Computed values

Compound	Space group	Theory	Result	experiment
monoclinic Zn3PICl2	Pm	r2SCAN+rVV10	ρ_calc 3.97 g/cm^3; formation energy with respect to competing phases 10 meV per atom; atomisation energy per atom 2.65 eV per atom	-
tetragonal Nb3Se2	I4/mmm	optB86b-vdW	ρ_calc 7.45 g/cm^3; total density of states (TDOS) at EF 0.41 per eV per atom	-
cubic CuHg4	Im-3m	r²SCAN	ρ_calc 12.16 g/cm^3; atomisation energy per atom 1.10 eV per atom; total density of states (TDOS) at EF 0.46 per eV per atom	-
tetragonal Na3VS4	P-421c	r2SCAN+rVV10	ρ_calc 2.41 g/cm^3; formation energy with respect to competing phases 19 meV per atom; atomisation energy per atom 3.80 eV per atom	-
cubic LiCa2Tl	Fm-3m	r²SCAN	ρ_calc 4.26 g/cm^3; formation energy with respect to competing phases -24 meV per atom; total density of states (TDOS) at EF 0.49 per eV per atom	-
rhombohedral KYGe4	R-3m	GGA-PBEsol	ρ_calc 4.67 g/cm^3; total density of states (TDOS) at EF 0.23 per eV per atom	-
hexagonal Zr5Pb3Se	P63/mcm	r²SCAN	ρ_calc 9.55 g/cm^3; formation energy with respect to competing phases -37 meV per atom; atomisation energy per atom 5.06 eV per atom; total density of states (TDOS) at EF 0.35 per eV per atom	-
WO2Cl2	Fmm2	r2SCAN+D4	ρ_calc 4.55 g/cm^3; formation energy with respect to competing phases -22 meV per atom	WO2Cl2 (orthorhombic): density 4.67 g/cm³ (298 K)
Ba2AgAuP2	P-6m2	r2SCAN+rVV10	ρ_calc 6.95 g/cm^3; formation energy with respect to competing phases 1 meV per atom; atomisation energy per atom 4.05 eV per atom	-
rhombohedral Pt2CuAl4	R-3m	r²SCAN	ρ_calc 8.81 g/cm^3; formation energy with respect to competing phases 15 meV per atom; atomisation energy per atom 5.07 eV per atom; total density of states (TDOS) at EF 0.30 per eV per atom	-
LaAl3C3	P63/mmc	r²SCAN	ρ_calc 4.52 g/cm^3; formation energy with respect to competing phases 39 meV per atom; atomisation energy per atom 5.63 eV per atom; total density of states (TDOS) at EF 0.06 per eV per atom	-
triclinic Fe3Al2Ge3	P-1	r²SCAN	ρ_calc 6.86 g/cm^3; atomisation energy per atom 4.13 eV per atom; total density of states (TDOS) at EF 0.216 per eV per atom	-
Hg3TiSe2F6	P-3m1	r2SCAN+D4	ρ_calc 6.58 g/cm^3; formation energy with respect to competing phases -41 meV per atom	-
orthorhombic BaSiSe3	Cmc21	r2SCAN+rVV10	ρ_calc 4.75 g/cm^3; formation energy with respect to competing phases 24 meV per atom; atomisation energy per atom 4.36 eV per atom	-
tetragonal LaAcCrS4	I4mm	r2SCAN+rVV10	ρ_calc 5.63 g/cm^3; formation energy with respect to competing phases 63 meV per atom; atomisation energy per atom 5.47 eV per atom	-
rock-salt LiBr	-	r²SCAN	ρ_calc 3.50 g/cm^3; formation energy with respect to competing phases 7 meV per atom; atomisation energy per atom 3.19 eV per atom	density 3.464 g/cm³ (NaCl structure), cohesive energy 148.7 kcal/mol
Tc3As7	R3	r²SCAN	ρ_calc 7.33 g/cm^3; formation energy with respect to competing phases 427 meV per atom; atomisation energy per atom 3.72 eV per atom; total density of states (TDOS) at EF 0.73 per eV per atom	-
hexagonal K2S2	P-62m	r2SCAN+rVV10	ρ_calc 1.98 g/cm^3; formation energy with respect to competing phases -30 meV per atom; atomisation energy per atom 3.12 eV per atom	density 1.95 g/cm³
monoclinic W2O3N2	P2/c	r²SCAN	ρ_calc 7.88 g/cm^3; formation energy with respect to competing phases 134 meV per atom; atomisation energy per atom 6.26 eV per atom	-
monoclinic AgBrCl	C2/m	r2SCAN+rVV10	ρ_calc 4.61 g/cm^3; formation energy with respect to competing phases 76 meV per atom; atomisation energy per atom 2.38 eV per atom	-
tetragonal KAl2Ge	P4/nmm	r²SCAN	ρ_calc 2.99 g/cm^3; formation energy with respect to competing phases 64 meV per atom; atomisation energy per atom 3.12 eV per atom; total density of states (TDOS) at EF 0.25 per eV per atom	-
orthorhombic Na2ZnPb	Cmcm	r2SCAN+rVV10	ρ_calc 5.00 g/cm^3; formation energy with respect to competing phases 42 meV per atom; atomisation energy per atom 1.91 eV per atom; total density of states (TDOS) at EF 0.12 per eV per atom	-
orthorhombic AsP	Cmc21	rev-vdW-DF2	ρ_calc 4.14 g/cm^3; formation energy with respect to competing phases 55 meV per atom	-
tetragonal W3Be2	P4/mbm	r²SCAN	ρ_calc 15.31 g/cm^3; atomisation energy per atom 6.49 eV per atom; total density of states (TDOS) at EF 0.245 per eV per atom	-